DFT results

| compound | symmetry | system | functional | remark | result |
|---|---|---|---|---|---|
| amorphous In-Zn mixed oxide with a molar In-to-Zn ratio of 1:1 | - | Zn atom (bonded to 3 O and 1 H; to 4 O without the defect; 1.78 Å from the defect) at an O vacancy with one H 2.2 Å away (charge -1; as H on metal; the missing O was bonded to 2 In and 1 Zn; the metals nearest to the vacant site are In at 1.6 Å, In at 1.8 Å, Zn at 2.3 Å, In at 3.2 Å and In at 3.3 Å) | r2SCAN | such values missed their lab check; a learned potential made the glass; the structure isn't a minimum in HSE06; it may ionize in a larger cell; metals trap two of the electrons, and in HSE06 such forms are almost never as stable as charge +1 | ⁶⁷Zn NMR quadrupolar coupling parameter C_Q 29.8 MHz; η<sub>Q</sub> 0.62 |
| α-Al2O3 | R-3c | C on O's site next to Y on Al's site, in its lowest form at each charge | HSE06 | the supercell may bias an open shell's anisotropy; not checked against measurements | ε(0/-1) − E<sub>VBM</sub> at ΔV/V = -1.5% (hydrostatic) 3.983 eV; ε(0/-1) − E<sub>VBM</sub> at ΔV/V = +1.5% (hydrostatic) 3.886 eV; CTL (0/-1) referenced to the valence band edge, -2% in-plane biaxial strain on (001) 4.017 eV; CTL (0/-1) referenced to the valence band edge, +2% in-plane biaxial strain on (001) 3.647 eV; (0/-1) charge transition level above the VBM at -1% strain under uniaxial stress along [100], most favorable defect orientation 3.966 eV; (0/-1) charge transition level above the VBM at +1% strain under uniaxial stress along [100], most favorable defect orientation 3.904 eV |
| polar Pca2₁ HfO<sub>2</sub> with anion-site N at 3.12% and charge-compensating O vacancies at 1.56% of the O sites | - | sharing the in-plane lattice of the polar phase's (111) film at -2% biaxial strain, in the orientation where its own energy is lowest, Hf<sub>32</sub>O<sub>61</sub>N<sub>2</sub> computational cell | r2SCAN | not checked against measurements | total energy difference with respect to the Pca2_1 ferroelectric film 0.0 meV per formula unit |
| substitutional N on the Si site with added H near the Si<sub>3</sub>N<sub>4</sub>/Si(001) interface | - | at a depth of 2.1 Å in the Si from interface 1 | TASK | one site in one model; shallow levels aren't counted; includes a wider rearrangement of the stack | stable charge q for E<sub>V</sub> ≤ E<sub>F</sub> ≤ E<sub>C</sub> of Si 0.00 e |
| clean Mo(110) | - | one impact of a neutral 50 eV Ar atom, target at 0 K, bombarded at normal incidence, line of incidence 1.56 and 1.68 Å from two Mo atoms in the top surface plane, depth zero at the highest host atom, negative on the vacuum side | r²SCAN molecular dynamics | one trajectory, not a mean | net potential-energy increase ΔE<sub>p</sub> after 0.8 fs -0.03 eV; net potential-energy increase ΔE<sub>p</sub> after 5 fs 0.04 eV; net potential-energy increase ΔE<sub>p</sub> after 9.2 fs 0.38 eV; net potential-energy increase ΔE<sub>p</sub> after 13.4 fs 1.53 eV; net potential-energy increase ΔE<sub>p</sub> after 17.7 fs 5.47 eV; net potential-energy increase ΔE<sub>p</sub> after 22.4 fs 16.02 eV |
| amorphous In-Ga-Zn-O (In:Ga:Zn = 10:1:1) | - | O atom (bonded to 4 In; 3.74 Å from the defect) at interstitial H (charge -1; as H on metal; nearest metals In at 1.7 Å, Zn at 2.2 Å, Ga at 3.0 Å, In at 3.1 Å and In at 3.5 Å) | r2SCAN | not checked against measurements; a learned potential made the glass; usually not the lowest form at this charge; includes a lasting rearrangement of the glass; without the cell's charged background, about 0.2 eV higher per unit of positive charge; with the core hole its sign may differ | O 1s binding energy shift without final-state effects, relative to the O average in the defect-free film 0.51 eV; O 1s binding energy shift in the initial-state approximation, relative to the same atom without the defect -0.03 eV |
| amorphous carbon-doped silicon oxide (SiCOH) with a methyl/Si molar ratio of one third (represented by Si<sub>30</sub>C<sub>10</sub>O<sub>55</sub>H<sub>30</sub>) | - | reaction Si-O + HBr → Si-Br + H-O of one molecule with one Si-O bond, minimum over the sampled bonds of this type | PBE0-D3(BJ) on r²SCAN+rVV10 geometries | barely checked against measurements; the glass is a bond-switching model; probably about 0.2 eV too low, to judge by coupled cluster on molecules; the attacked bond doesn't fully break | transition state energy E<sub>TS</sub> (referenced to the free gas and pristine glass) 0.63 eV |
| diamond cubic elemental silicon | - | F<sub>i</sub>–Zn<sub>Si</sub> complex, overall spin moment 1 μB when the defect charge is 0, 0 μB when it is -1 | HSE06 + one-dimensional multiphonon theory | from an extrapolated curve; other routes probably dominate; such values missed their lab check badly, and real capture can be far faster | hole capture cross section by direct multiphonon emission at 150 K for the defect in charge state -1 7.6e-16 cm²; hole capture cross section by direct multiphonon emission at 450 K for the defect in charge state -1 5.7e-15 cm²; C<sub>p</sub> (300 K, direct multiphonon capture, defect charge q = -1 before capture) 3.9e-08 cm³/s; E<sub>a</sub> of the hole-capture cross-section σ<sub>p</sub>(T) around 300 K (initial charge state q = -1) 0.05 eV |